First-principles data

With r2SCAN, we obtain for Ir6SrSi4 (P-6m2) a calculated Eg^SOC of 0.00 eV.
Calculations on Ga3Ir4ScY2 (P-4m2) with r2SCAN yield a DOS at the Fermi level of 0.52 per eV per atom.
Calculations on PaCsCl5 (C2/c) with r2SCAN+rVV10 yield a maximum sphere-projected spin moment of 0.91 μ_B, an average spin splitting within 1 eV below the valence band maximum of 0.002 eV, an average spin splitting in the lowest 1 eV of unoccupied states of 0.005 eV and an E(best non-AM order) − E(best AM order) of 0.0 meV per magnetic atom.
Calculations on Pt2Ni3Fe3 (Pmmm) with r2SCAN yield a DOS at the Fermi level of 0.46 per eV per atom.
Calculations on LaIr6Ge6 (P6/mmm) with r2SCAN yield a NN Ge–Ge separation of 2.43 Å, a shortest Ir–Ge bond length of 2.53 Å and a shortest La–Ge bond length of 2.76 Å.
With r2SCAN+U+rVV10, we obtain for CoH10As4O16 (P-1) an electric field gradient Vzz at Co of -9.61 ×10²¹ V/m², a η of the EFG at Co of 0.90, a magnitude of the Co quadrupole coupling constant of 97.6 MHz and a highest Co NQR frequency of 19.1 MHz.
With r2SCAN+U+rVV10, we obtain for Mn4SiO7TeCl2 (P21/m) a n(Te 5s) per atom summed over filled states of 1.4, an occupied Te 5s band centre relative to the VBM of -9.47 eV, a n(Te 5p) per atom summed over filled states of 1.9, an occupied Te 5p band centre relative to the VBM of -5.20 eV, a n(Cl 3p) per atom summed over filled states of 5.6 and an occupied Cl 3p band centre relative to the VBM of -2.62 eV.
With r2SCAN+rVV10 shifted to the HSE06 gap, we obtain for BaS2F10 (C2/c) an E_onset (direct absorption, α = 1/μm) of 6.41 eV, a calculated E_onset − Eg of 0.01 eV, an E_onset (direct absorption, α = 10/μm) of 6.46 eV, a linear absorption coefficient (direct transitions, 589 nm) of 0.00 per μm and a photovoltaic efficiency limit of a 0.5 μm film from direct optical transitions of 0.0 %.